Formula & Space group & Case & Theory & Result \\
\hline
Cs2RuCl6 & Fm-3m & - & TPSS & largest single-site spin moment (m_max) 1.283 μ_B \\
ScBi2AlO6 & R-3 & - & DFT-HSE06 & calculated minimum vertical band gap 3.904 eV \\
WTiS4 & #74 & at p = 10 GPa & GFN1-xTB (tight binding) & average volume per atom 14.7 Å^3/atom \\
SnCdZn2O4 & #6 & - & DFT-PBEsol & ⟨d⟩ from the Sn site to its 4 NNs 2.360 Å \\